Q: What does PBEsol ΔSCF on HSE06 geometries give for an O atom (bonded to 4 Hf at 2.06 to 2.65 Å; 2.5 Å from the defect's centre; 5.2 Å into the amorphous HfO2 from the interface) at interstitial H (charge +1; 4.0 Å into the amorphous HfO2 from the interface) in a stack of bilayer of a-HfO2 on top of a-SiO2 (remark: atoms' shifts narrowly missed their lab check; one small model of the interface; includes a wider rearrangement of the stack)?
A: The O 1s XPS peak shift toward higher binding energy from the average position inside the amorphous HfO2 before the defect is introduced is -0.23 eV, the O 1s core-level shift in the initial-state approximation, relative to the average for atoms inside the amorphous HfO2 in the absence of the defect is -0.04 eV and the screening contribution to the O 1s binding-energy shift with respect to the average inside the a-HfO2 without the defect is -0.19 eV.

Task: estimate the LAK ΔSCF on r2SCAN geometries result for an O atom (of a hydroxyl; neighbours Ga at 1.91 Å (which has 5 O), Zn at 1.94 Å (4 O); H at 0.975 Å; 0.97 Å from the defect) at interstitial H (charge +1; as a hydroxyl; nearest metals Zn at 2.3 Å, Ga at 2.4 Å, Ga at 2.9 Å, Zn at 3.0 Å and Ga at 3.1 Å) in a-GaZnO (Ga:Zn = 2:1) (remark: a learned potential made the glass; includes a lasting rearrangement of the glass; without the cell's charged background, about 0.2 eV higher per unit of positive charge).
Answer: XPS chemical shift ΔEb of the O 1s level relative to its mean in the defect-free film 1.32 eV

Q: What does PBEsol ΔSCF on r2SCAN geometries give for the complex formed by Hf-site W and Hf-site La in monoclinic HfO2 (charge +1, atom: O with 1 W at 1.86 Å, 1 Hf at 2.23 Å and 1 La at 2.48 Å, 1.9 Å from the defect) (remark: such values missed their lab check)?
A: The O 1s BE shift referenced to the same crystallographic site in the pristine host is 0.74 eV and the O 1s core-level binding energy shift relative to the average over O sites in the perfect crystal is 0.50 eV.